DFT results

1. TaIr3 intermetallic in No. 139: GGA-PBEsol lattice parameter along the a axis 3.886 angstrom, c lattice constant 15.56 angstrom, calculated density 21.41 g/cc, mean nearest-neighbour distance 2.736 angstrom [expt.: TaIr3 (Pm-3m): density 20.6 g/cm³ (approximate)]
2. ScMn2Al5 intermetallic in No. 139: PET-OMat-S (machine-learned potential) average volume per atom 15.3 A^3/atom